Calculated properties

Crystal & Space group & Case & Functional & Remark & Calculated largest spacing between adjacent energy levels near the Fermi level [eV] & Calculated ε(lowest unoccupied) − ε(highest occupied) [eV] & expt. \\
\hline
TlInTiF6 & Cm & - & r²SCAN0 & - & 4.651 & 4.651 & - \\
Mg$_{3}$O$_{7}$Zn$_{4}$ & Imm2 & - & HSE06 hybrid DFT & - & 3.354 & 3.354 & - \\
F$_{6}$Hg$_{2}$OZn$_{2}$ & Fd-3m & neutral Zn vacancy, 44-atom cell & r²SCAN+rVV10 & doubtful: the moment doesn't fit the electron count, so bands are partly filled on this k-mesh & 1.159 & 0.000 & - \\
paraguanajuatite (bismuth selenide) & - & Y at the Bi position, 1 in 14 & DFT-LDA & - & 0.564 & 0.564 & undoped Bi2Se3 (tetradymite, R-3m): band gap 0.27 eV (298 K) \\
Al$_{2}$N$_{3}$Sc & P3m1 & - & PBEsol0 & - & 4.886 & 4.886 & - \\
As$_{3}$CdCsZn$_{3}$ & Pmm2 & - & r2SCAN meta-GGA & - & 0.261 & 0.261 & - \\
CoGeTe & Pbca & neutral Te vacancy, 24-atom cell & M06-SX & - & 0.223 & 0.223 & undoped CoGeTe (orthorhombic, Pbca): band gap 0.6 eV (approximate) \\
Y3Sc2Al2N7 & R-3m & - & HSE06 hybrid DFT & - & 1.107 & 1.107 & - \\
Mg2ZnO3 & Ama2 & neutral O vacancy (site 1 of 3), 24-atom cell & DD-RSH-CAM & - & 4.810 & 4.810 & - \\
KInP & C2/m & neutral Li interstitial, 36-atom cell & DFT (PBEsol) & - & 0.534 & 0.000 & - \\
In$_{4}$NP$_{3}$ & Pmm2 & neutral P-on-In antisite (next to 1 N), 32-atom cell & r2SCAN meta-GGA & - & 0.301 & 0.301 & - \\
magnesium orthotitanate & Pbam & neutral Mg-on-Ti antisite, 28-atom cell & DFT-LDA & doubtful: the moment doesn't fit the electron count, so bands are partly filled on this k-mesh & 2.323 & 0.000 & - \\